{"compound": "ZrSeTe", "space_group": "P3m1", "system": "neutral Se vacancy, 27-atom cell", "method": "PBE+D3(BJ)", "mean density of states in a window of roughly ±0.4 eV centred on EF [states/eV per atom]": 0.381}
{"compound": "ordered Hf0.5Zr0.5N", "space_group": "Pm", "method": "GGA-PBEsol", "mean density of states in a window of roughly ±0.4 eV centred on EF [states/eV per atom]": 0.304}
{"compound": "α-Cl3Ti", "system": "Sn atom occupying a Ti lattice site, 12.5% Sn-doped", "method": "r2SCAN+D3(BJ)", "mean density of states in a window of roughly ±0.4 eV centred on EF [states/eV per atom]": 0.323, "DOS spin polarization near EF [%]": 99.51, "net μ_spin per cell [μB]": 6, "max. atomic spin moment ms [μB]": 0.860}
{"compound": "L12 Au3Cu", "system": "Zn atom occupying a Cu lattice site, site fraction 1/8", "method": "GGA-PBEsol", "mean density of states in a window of roughly ±0.4 eV centred on EF [states/eV per atom]": 0.298}
{"compound": "CsCl-type LaZn", "space_group": "Pm-3m", "method": "GGA-PBEsol", "mean density of states in a window of roughly ±0.4 eV centred on EF [states/eV per atom]": 0.988}
{"compound": "NbS2Se2W", "system": "neutral antisite Se on the S sublattice (next to 1 Nb and 2 W) in a sheet, 36-site supercell", "method": "GGA-PBEsol", "mean density of states in a window of roughly ±0.4 eV centred on EF [states/eV per atom]": 0.478}
{"compound": "As", "space_group": "Pm-3m", "method": "GGA-PBEsol", "mean density of states in a window of roughly ±0.4 eV centred on EF [states/eV per atom]": 0.411, "shear modulus (VRH average) [GPa]": 40.14, "VRH Young's modulus [GPa]": 104.6, "single-crystal elastic constant C11 [GPa]": 194.6, "single-crystal elastic constant C12 [GPa]": 35.56, "single-crystal elastic constant C44 [GPa]": 24.45, "measured": "As (R-3m): Young's modulus 75.8 GPa"}
{"compound": "hcp Ru", "space_group": "P63/mmc", "method": "GGA-PBE", "mean density of states in a window of roughly ±0.4 eV centred on EF [states/eV per atom]": 0.817}
{"compound": "ZrTaSe2Te2", "space_group": "P2/m", "system": "neutral Te-on-Ta antisite, 24-atom cell", "method": "GGA-PBEsol", "mean density of states in a window of roughly ±0.4 eV centred on EF [states/eV per atom]": 0.445}
{"compound": "NW(10-10) surface", "space_group": "P63mc", "system": "slab thickness = 7.5 Å", "method": "GGA-PBEsol", "mean density of states in a window of roughly ±0.4 eV centred on EF [states/eV per atom]": 0.579}
{"compound": "AlLi", "space_group": "R-3m", "system": "Sn atom occupying an Al lattice site, biaxial ε∥ = +2% on (111), doping level 1/16", "method": "GGA-PBE", "remark": "doubtful", "mean density of states in a window of roughly ±0.4 eV centred on EF [states/eV per atom]": 0.213}
{"compound": "Ag3AuMg4", "space_group": "Im-3m", "method": "DFT-LDA", "mean density of states in a window of roughly ±0.4 eV centred on EF [states/eV per atom]": 0.281, "energy of mixing ΔE_mix (reference states: MgAu and MgAg, both in space group Pm-3m) [meV per atom]": -4.633}